Computed values

- a single Mn adatom on Nb(100): r2SCAN+rVV10 (remark: functionals disagree on its spin) shortest distance to an Nb atom at the most stable adsorption site 2.70 Å, adatom height at the lowest-energy site, relative to the outermost atom of the clean surface 1.63 Å, atoms-in-molecules (AIM) charge at the lowest-energy site -0.35 e, adatom local spin magnetic moment, magnitude, by Hirshfeld analysis at the energetically most favourable site 3.82 μ_B